Q: What does GGA-PBEsol give for manganese on the palladium site in hexagonal PdCu₆Zn (space group P6̄m2, #187) (on 1 of 6 sublattice sites)?
A: The density of states within about 0.4 eV of the Fermi level is 0.341 states/eV per atom, the spin polarisation near the Fermi level is -3.32 %, the net spin moment of the cell is 3.932 μB and the largest spin moment on one atom is 3.572 μB.